{"formula": "monoclinic HfO2", "sg": "P21/c", "case": "F on O's site, charge 0, spin 1/2, on the O site with 3 Hf at a mean 2.08 Å, about C1 symmetry, nucleus: Hf with 7 O at 2.05 to 2.24 Å, 3.38 Å from the atom with the most spin", "xc": "PBEsol on HSE06 geometries", "remark": "hardly checked against measurements for such a metal; the orbital term is left out, and may be large; the isotropic part lacks core polarization", "isotropic ¹⁷⁷Hf hyperfine coupling a [MHz]": 16.5, "axial ¹⁷⁷Hf hyperfine coupling b (A∥ = a + 2b) [MHz]": -1.16}